With r2SCAN+rVV10, we obtain for a Pt_Ru center (4-fold site) in monoclinic Ga8Ru3Y3 [C2/m, #12] (site fraction 1/6) a density of states within about 0.4 eV of the Fermi level of 0.460 states/eV per atom.